DFT results

Formula & Space group & Case & Functional & Remark & Energy per atom referenced to the C2/m-ordered phase with 40% unlike pairs [meV atom⁻¹] \\
\hline
InSb$_{2}$Se$_{4}$ & Cm, #8 & R3m atomic arrangement & OFR2 & doubtful: it includes the strain energy of another functional's geometry & 16.03 \\